DFT results

reaction Ru(C2H5)Cp(CO)2* → Ru(C2H4)Cp(CO)2* + H* on Ru(10-15) precovered with 8.9 O per nm², 1.69 nm² cell by r2SCAN+rVV10//rev-vdW-DF2 (remark: the same calculation in rev-vdW-DF2 missed its lab check on clean surfaces' barriers; the layer has a lower arrangement that the search missed; the layer rearranges into a higher form than its reference, and a lower one may exist; the search may have missed a lower arrangement of the layer; it binds differently on the clean surface; further bonds break past the saddle) => ΔΔE_TS (covered − clean, each vs. gas phase) 2.10 eV
HCOOH* decomposition to HCOO* + H* over Ir(111) in the presence of coadsorbed ethylcyclopentadienyl (EtCp) at 1.2 nm⁻², 1.61 nm² cell by optB88-vdW//rev-vdW-DF2 (remark: the same calculation in rev-vdW-DF2 missed its lab check on clean surfaces' barriers; the clean surface's cell may differ in width) => ΔΔE_TS (covered − clean, each vs. gas phase) -0.14 eV
CH<sub>3</sub>OH(ads) → CH<sub>2</sub>OH(ads) + H(ads) on acetylacetonate-covered Rh(111) (1.9 ligands/nm²), 1.57 nm² cell, acac: acetylacetonate by rev-vdW-DF2 (remark: this method missed its lab check on clean surfaces' barriers; the barrier may be too high, as the path starts above the reactants' lowest state; the clean surface's cell may differ in width) => ΔΔE_TS (covered − clean, each vs. gas phase) -0.21 eV
O elimination from adsorbed MoO<sub>2</sub>(acac)2, giving MoO(acac)2* and O*, on Mo(110) at an H precoverage of 4.6 nm⁻², 1.75 nm² cell, acac: acetylacetonate by r2SCAN+rVV10//rev-vdW-DF2 (remark: the same calculation in rev-vdW-DF2 missed its lab check on clean surfaces' barriers; it binds differently on the clean surface) => ΔΔE_TS (covered − clean, each vs. gas phase) 0.07 eV